Computed values

Calculations on an In atom (bonded to 6 O at 2.18 to 2.26 Å) in amorphous In-Ga-Zn-O (In:Ga:Zn = 3:1:2) (defect-free, melt-quenched sample 2) with LAK on r²SCAN geometries (remark: such values missed their lab check, which had only other elements; a learned potential made the glass) yield a ¹¹⁵In NMR quadrupolar coupling parameter C_Q of 101 MHz.

With LAK on r²SCAN geometries, we obtain for an In atom (bonded to 5 O; 3.60 Å from the defect) at interstitial H (charge +1; as a hydroxyl; nearest metals In at 2.6 Å, In at 2.8 Å, In at 2.9 Å, In at 3.2 Å and In at 3.3 Å) in amorphous In2O3 (remark: such values missed their lab check, which had only other elements; a learned potential made the glass) a ¹¹⁵In NMR quadrupolar coupling parameter C_Q of 276 MHz.

Calculations on an In atom (bonded to 5 O; 3.32 Å from the defect) at interstitial H (charge +1; as a hydroxyl; nearest metals Ga at 2.4 Å, In at 2.6 Å, Zn at 2.6 Å, Ga at 2.8 Å and In at 3.1 Å) in amorphous In-Ga-Zn-O (In:Ga:Zn = 3:2:1) with HSE06 on r²SCAN geometries (remark: such values missed their lab check, which had only other elements; a learned potential made the glass) yield a ¹¹⁵In NMR quadrupolar coupling parameter C_Q of -216 MHz.

Calculations on an In atom (bonded to 5 O; 2.68 Å from the defect) at interstitial H (charge +1; as a hydroxyl; nearest metals Zn at 2.5 Å, Zn at 2.5 Å, In at 2.7 Å, Ga at 2.9 Å and Zn at 3.0 Å) in amorphous In-Ga-Zn-O (In:Ga:Zn = 1:3:6) with HSE06 on r²SCAN geometries (remark: such values missed their lab check, which had only other elements; a learned potential made the glass; the structure isn't a minimum in HSE06) yield a ¹¹⁵In NMR quadrupolar coupling parameter C_Q of 170 MHz.

Calculations on an In atom (bonded to 6 O; 3.69 Å from the defect) at an O vacancy (charge 0; the missing O was bonded to 2 In, 1 Ga and 1 Zn; nearest metals Zn at 1.4 Å, In at 2.3 Å, In at 2.4 Å, Ga at 2.4 Å and Zn at 3.5 Å) in amorphous In-Ga-Zn-O (In:Ga:Zn = 2:1:1) with LAK on r²SCAN geometries (remark: such values missed their lab check, which had only other elements; a learned potential made the glass; it may ionize in a larger cell) yield a ¹¹⁵In NMR quadrupolar coupling parameter C_Q of 202 MHz.

With LAK on r²SCAN geometries, we obtain for an In atom (bonded to 5 O at 2.06 to 2.26 Å) in amorphous In-Ga-Zn-O (In:Ga:Zn = 2:2:1) (defect-free, melt-quenched sample 3) (remark: such values missed their lab check, which had only other elements; a learned potential made the glass) a ¹¹⁵In NMR quadrupolar coupling parameter C_Q of 277 MHz.

Calculations on an In atom (bonded to 5 O at 2.07 to 2.32 Å) in amorphous In-Ga-Zn oxide (In:Ga:Zn = 3:1:1) (defect-free, quenched sample 2) with LAK on r²SCAN geometries (remark: such values missed their lab check, which had only other elements; a learned potential made the glass) yield a ¹¹⁵In NMR quadrupolar coupling parameter C_Q of 196 MHz.

Calculations on an In atom (bonded to 5 O; 2.97 Å from the defect) at an O vacancy (charge 0; the missing O was bonded to 1 In and 2 Ga; nearest metals Ga at 1.5 Å, In at 1.7 Å, Ga at 2.9 Å, In at 3.0 Å and Zn at 3.2 Å) in amorphous In-Ga-Zn-O (In:Ga:Zn = 4:2:3) with r²SCAN (remark: such values missed their lab check, which had only other elements; a learned potential made the glass) yield a ¹¹⁵In NMR quadrupolar coupling parameter C_Q of -107 MHz and an electric-field-gradient (EFG) asymmetry η of 0.43.

With HSE06 on r²SCAN geometries, we obtain for an In atom (bonded to 5 O; 3.51 Å from the defect) at interstitial H (charge +1; as a hydroxyl; nearest metals Ga at 2.4 Å, Zn at 2.8 Å, In at 2.8 Å, In at 3.4 Å and In at 3.5 Å) in amorphous In-Ga-Zn oxide (In:Ga:Zn = 2:3:1) (remark: such values missed their lab check, which had only other elements; a learned potential made the glass) a ¹¹⁵In NMR quadrupolar coupling parameter C_Q of -159 MHz.

With r²SCAN, we obtain for an In atom (bonded to 5 O; to 6 O without the defect; 3.98 Å from the defect) at an O vacancy holding two H (charge +2; as one H on metal and a hydroxyl; the missing O was bonded to 3 In and 1 Ga; nearest metals In at 2.2 Å, In at 2.2 Å, In at 2.3 Å, Ga at 2.4 Å and In at 3.1 Å) in amorphous In-Ga-Zn oxide (In:Ga:Zn = 4:1:1) (remark: such values missed their lab check, which had only other elements; a learned potential made the glass; the sign means little, as η is near 1) a ¹¹⁵In NMR quadrupolar coupling parameter C_Q of 236 MHz and an electric-field-gradient (EFG) asymmetry η of 0.99.

With r²SCAN with semicore states, we obtain for an In atom (bonded to 5 O at 2.06 to 2.26 Å) (the lower in coupling of 2 such) in non-crystalline InGaZnO4 formed by cooling at 3 kelvin per picosecond (defect-free, melt-quenched sample 1) (remark: such values missed their lab check, which had only other elements; a learned potential made the glass) a ¹¹⁵In NMR quadrupolar coupling parameter C_Q of 58 MHz.

With LAK on r²SCAN geometries, we obtain for an In atom (bonded to 5 O; to 4 O without the defect; 2.90 Å from the defect) at interstitial H (charge -1; as a hydroxyl; nearest metals In at 2.6 Å, In at 2.6 Å, In at 2.8 Å, In at 2.9 Å and In at 3.0 Å) in amorphous In-Ga-Zn-O (In:Ga:Zn = 10:1:1) (remark: such values missed their lab check, which had only other elements; a learned potential made the glass; it may ionize in a larger cell; metals trap two of the electrons, and in HSE06 such forms are almost never as stable as charge +1; includes a lasting rearrangement of the glass) a ¹¹⁵In NMR quadrupolar coupling parameter C_Q of 101 MHz.